First-principles data

crystal; symmetry; theory; compression modulus [GPa]
Ca2Cu7Al3; P2/m; DFT-r2SCAN; 96